Calculated properties

compound; space group; case; functional; remark; result
(10-11)-oriented As2CaZn2 surface; P-3m1; slab thickness = 9.7 Å; PET-OMAD-S (machine-learned potential); -; E_surf 0.83 J/m2
CaEu; P-6m2; -; GGA-PBE; -; "average Fermi velocity 2.453 10⁵ m/s; Hill shear modulus 8.20 GPa; VRH Young's modulus 20.82 GPa; elastic modulus C11 27.03 GPa; elastic modulus C12 14.73 GPa; elastic modulus C13 4.22 GPa"
Ge2SiSn3; Imm2; -; optB86b-vdW; doubtful: it includes the strain energy of another functional's geometry; mixing energy relative to SnGe and SnSi in the I-4m2 structure 8.216 meV per atom
Fe3La4MnSi4; I-42m; -; GGA-PBEsol; -; cell volume per atom 19.3 Å³/atom
Al2As5Ga4Sb; Cm; -; PET-OMAD-S (machine-learned potential); -; compression modulus 61 GPa
WO2; -; (110) film, about 10 Å thick; r²SCAN; -; vacuum work function 4.91 eV
tetragonal strontium hafnate; -; -; r²SCAN; -; cell volume per atom 13.6 Å³/atom
cupric oxide (CuO); P4_2/mmc; (1 0 1) face, slab thickness = 7.7 Å; GGA-PBEsol; -; density of states N(E) averaged over approximately E_F ± 0.2 eV 0.669 states/eV per atom
NbWSe4; P-6m2; In substituting for W, 1 in 4; PET-OMat-S (machine-learned potential); doubtful: it includes the strain energy of another functional's geometry; energy of substitution 3.04 eV
RhCo2; -; (001) film, about 12 Å thick ({110} on the underlying cubic axes), with Pt for the outermost Co; GGA-PBEsol; -; vacuum work function 5.38 eV
ZrTa5C6; P-3m1; neutral C vacancy (site 2 of 3), 36-atom cell, from the pure elements; MACE-MPA-0 (machine-learned potential); -; formation energy 0.39 eV
CoMoNi3Si7; R3m; -; r²SCAN; -; density of states N(E) averaged over approximately E_F ± 0.4 eV 0.405 states/eV per atom
BaCoNiO5Sr; Pmmm; -; TPSS; doubtful: it includes the strain energy of another functional's geometry; E_form -1.75 eV per atom
ordered Mg0.75Zn0.25O; R-3m; neutral Zn monovacancy, 32 atoms per supercell, pure elements as reference; AM05; doubtful: it includes the strain energy of another functional's geometry; formation energy 5.89 eV
boron nitride (BN); -; sheet; revPBE; -; ionisation energy 5.85 eV
B1 magnesium oxide; -; neutral H interstitial, supercell of 32 atoms, under oxygen-rich conditions; PBEsol+D3; doubtful: it includes the strain energy of another functional's geometry; formation energy 3.64 eV